First-principles data

r2SCAN gives HfGa$_{5}$Y$_{3}$O$_{14}$ (P321, No. 150) a modulus of elasticity in shear of 35.9 GPa, a Young's modulus E of 99.6 GPa, a Poisson ratio of 0.39, a density of 5.97 g/cc, a bulk modulus of 144 GPa and a Ranganathan–Ostoja-Starzewski anisotropy index of 1.4.

r2SCAN+rVV10 predicts that Y$_{5}$GeTe$_{5}$ (C2/m, No. 12) has an Im ε$_{inter}$ at ħω = 3 eV of 8.5 and an Im ε$_{inter}$ at ħω = 5 eV of 8.5.